DFT results

Formula  Space group  System  Functional  Result  expt.
Li2BaCdAs2  P3m1  -  r2SCAN  density 4.99 g/cm³; cohesive energy 2.93 eV/atom  -
Li2MgIrGe  R3m  -  PBE  density 6.69 g/cm³; energy above competing phases -6 meV/atom; cohesive energy 3.56 eV/atom; states at Fermi level 0.21 per eV per atom  -
iron metagermanate  P-1  -  r2SCAN  density 5.80 g/cm³; energy above competing phases 59 meV/atom; cohesive energy 5.03 eV/atom  -
scandium(III) iodide  R-3  non-spin-polarized  r2SCAN  density 4.35 g/cm³; cohesive energy 3.40 eV/atom  ScI3 (R-3): density = 4.65 g/cm³, cohesive energy = 3.23 eV per atom (heats of formation)